crystal	system	functional	remark	result
otherwise clean InP(110) surface	reaction SiH3* → SiH2* + H* (decomposition of an adsorbed fragment; the group's H moves to a surface P atom that is three or more bonds from its site, and its Si atom bonds to a surface In atom that is two bonds from its site) at two bonded surface atoms (In-SiH3 and P-H), 1.47 nm² cell	rev-vdW-DF2//r²SCAN+rVV10	not checked against measurements	reaction energy 0.57 eV; reaction energy (to the product, at the best site found) 0.30 eV
amorphous Si₂N₂O terminated with 1.7 NH₂, 3.4 OH and 3.4 NH groups per nm²	etch step (*N)(*O)2Si(NH2) + HF(g) → (*N)(*O)SiF(NH2) + *OH (HF breaking the Si-O back bond, with a neighbouring group of the surface as the proton's relay), at the Si that starts bonded to O at 1.63, O at 1.64, N at 1.71 and N at 1.72 Å, whose 1.63 Å bond breaks, 1.18 nm² cell	RPBE//r²SCAN+rVV10	not checked against measurements; its edge-sharing tetrahedra may be unusually reactive; one patch of a glass that a learned potential made; one site of one small amorphous model; the surface is metastable, as it has a lower form	reaction energy (from the separated reactants to the product) 0.14 eV
MoF₅* + SiCl₃* → MoF₄* + SiCl₃F* on the Mo/Si-terminated tetragonal MoSi₂(110) surface	-	r²SCAN+rVV10//rev-vdW-DF2	this method puts whole depositions too far uphill	reaction energy (each species adsorbed separately) -1.06 eV
Si(100)-(2×1), with one F on each dimer atom	etch step (*Si)SnF3 → *SiF + SnF2(g) (SnF2 leaving; once the site has reacted with 2 F2; Sn in place of the reacting Si atom), 1.18 nm² cell	r²SCAN+rVV10	not checked against measurements; may include the relief of strain in an etched pit	reaction energy (to the adsorbed products, before desorption) -0.76 eV